First-principles data

As measured, Cu2ZnSiSe4 (wurtz-stannite, Pmn21) has a band gap of 2.2 eV (indirect, E parallel to c, extrapolated to 0 K). AM05 gives kesterite copper zinc silicon selenide a calculated maximum gap around the Fermi energy of 0.728 eV and a calculated occupied-unoccupied gap of 0.728 eV.

PBEsol gives a N_O center (6-fold site) in Sr2SnRuO6 in I4/m (16.7% N doping) a unit-cell parameter a of 5.636 Å, a c of 8.036 Å, an average distance from the dopant site to its 2 nearest neighbors of 1.973 Å and a lattice volume change on a per-atom basis of 0.730 %.

LDA gives the (101) face of TiSb2 (titanium diantimonide) in I4/mcm (d_slab = 6.5 Å) a calculated bandgap energy of 0.0 eV.

vdW-DF-cx predicts that a neutral Mo_Se center (site 3 of 3) in ordered MoS0.25Se0.75Te in P3m1 (48-site supercell, all Δμ = 0 relative to the elemental phases) (remark: doubtful: it includes the strain energy of another functional's geometry) has a formation energy E_f of 5.2 eV.